When rhombohedral Bi2SSeTe [R3m] is calculated with HSE06@PBE, the calculated energy gap is 0.33 eV.
We ran DFT (PBEsol) on the (10-10) surface of wurtzite MgTe [P63mc] (11.9 Å film) and found that its EA is 3.44 eV.